The germanium–vacancy pair moving on the gallium sublattice in zinc-blende GaAs (-2 charge state) was studied in RPA+ on HSE06's orbitals (remark: HSE06's gap at that k-point is only 0.36 eV in one structure, and the RPA is unsure at small gaps; this method missed its lab check), where its three-dimensional diffusion barrier equals 2.34 eV. A neutral calcium vacancy in Ca₄In₂O in #141 (in the calcium-rich limit, 8e position at fractional coordinates 0, 0.25, 0.13) was studied in DFT (r2SCAN), where its defect formation enthalpy ΔHf equals 0.62 eV. Within hybrid DFT (HSE06), the (10-10) surface of Ba3HfSn2O9 in P-3m1 (ending in half a plane of O over BaSnO, 2 O and BaHfO, from the bulk band edges) is found to have an ionization energy of 7.17 eV. LaNI in #12 was studied in r2SCAN+rVV10, where its calculated Eg (monolayer) equals 0.85 eV, its calculated lowest single-layer direct bandgap equals 0.96 eV and its calculated monolayer band gap with spin-orbit coupling equals 0.85 eV.